Simulation summary

Formula & Space group & Method & Remark & Result \\
\hline
Fdd2 PtF4(010) on C2/m Ga2O3(100) & - & r2SCAN+rVV10 & - & work of separation 0.271 J/m²; shortest distance across 2.02 Å; interface dipole 2.14 eV \\
cubic Li$_{2}$AgSb(110)/cubic GaAs(110) interface & - & r2SCAN+rVV10 with HSE06 band edges & - & valence offset (film less substrate) 0.937 eV; conduction offset (film less substrate) 0.296 eV \\
cubic Si(110)/tetragonal SnO$_{2}$(110) interface & - & r2SCAN+rVV10 with HSE06 band edges & - & valence offset (film less substrate) 2.80 eV; conduction offset (film less substrate) 1.06 eV \\
orthorhombic MgTi$_{2}$O$_{5}$(001)/orthorhombic Gd$_{3}$GaO$_{6}$(110) interface & - & r2SCAN+rVV10 with HSE06 band edges & 4f levels left out & valence offset (film less substrate) -0.611 eV; conduction offset (film less substrate) -1.49 eV \\
film of fcc Rh(111) on hexagonal C(0001) & - & r2SCAN+rVV10 & - & work of separation 0.687 J/m²; shortest distance across 2.31 Å; contact potential 0.827 eV \\
I4/m Nb5Se4(110) on P63/mmc Ru(10-10) & - & r2SCAN+rVV10 & - & work of separation 2.76 J/m²; shortest distance across 2.43 Å; contact potential -1.00 eV \\
cubic LuPd(110) on a SiO$_{2}$(110) [I-42d] substrate & - & r2SCAN+rVV10 with HSE06 band edges & this method failed a lab check: a barrier's change between two metals on one substrate & electron barrier 2.79 eV; hole barrier 5.04 eV \\
Re$_{3}$Ta/a-HfSiO$_{4}$ interface & - & DFT (r2SCAN) & a learned potential made the glass; this method failed a lab check: effective work function on HfO₂ & effective work function 4.28 eV \\
Ca$_{3}$SbI$_{3}$ & I4$_{1}$32 & r2SCAN+rVV10 & - & bulk modulus 23 GPa \\
film of B2 VTc(110) on cubic InP(110) & - & r2SCAN+rVV10 & - & shortest distance across 2.32 Å; interface dipole 0.809 eV \\
P213 CoSi(100) on P4/nmm BaHBr(001) & - & r2SCAN+rVV10 & - & shortest distance across 2.49 Å; interface dipole 0.559 eV \\
Fm-3m NiO(100) on I-42m Cu2CdGeTe4(001) & - & r2SCAN+rVV10 with HSE06 band edges & - & valence offset (film less substrate) -1.63 eV; conduction offset (film less substrate) 2.47 eV \\
BP(001) contacted by Cr & - & DFT (r2SCAN) & - & interface energy 1.51 J/m² \\
film of hexagonal TiSe(10-10) on orthorhombic KCuO$_{2}$(010) & - & r2SCAN+rVV10 & - & shortest distance across 3.36 Å; interface dipole 0.945 eV \\
HfTa2Se6 & C2/m & r2SCAN+rVV10 & - & magnetic moment 0.00 μB per atom \\
Ta$_{2}$O$_{5}$(100) covered by Pt(111) & - & r2SCAN+rVV10 & this method failed a lab check: a work of adhesion's change between two substrates & work of separation 0.870 J/m²; work of adhesion (at most twice the metal's surface energy) 0.871 J/m²; contact angle 126 degrees \\